With r2SCAN meta-GGA, we obtain for W substituting for Al at the Σ5 (310)[001] symmetric tilt grain boundary in CsCl-type IrAl (substituting on the most compressed Al site, one solute atom per 0.85 nm²) (remark: not checked against measurements) a segregation energy E_seg (zero: solute substituting in bulk IrAl, negative: bound) of -1.51 eV.